Calculated properties

At the rev-vdW-DF2//r²SCAN+rVV10 level, the etch step (*Ge)2GeH2 + H(g) → (*Ge)GeH3 + *Ge• (H• breaking the Ge-Ge back bond; once the site has reacted with 1 H2) on Ge(111) with a single hydrogen atom chemisorbed on each first-layer germanium atom (lateral cell size: 1.25 nm²) (remark: not checked against measurements; includes the relief of any strain from the step before) shows a reaction energy (from the separated reactants to the product) of -1.48 eV.